Crystal, Space group, System, Method, Remark, Log10 of the permeability in atoms/(m s) (100 °C), Log10 of the permeability in atoms/(m s) (400 °C), Log10 of the permeability in atoms/(m s) (800 °C)
Mo, "Im-3m, #229", "P hopping between interstitial positions, under 1 bar of P2, as if the solution stayed dilute and no compound formed", r2SCAN + harmonic transition-state theory, not checked against measurements; the barrier differs much at the rougher settings that chose the path, -27.8, -7.9, 1.4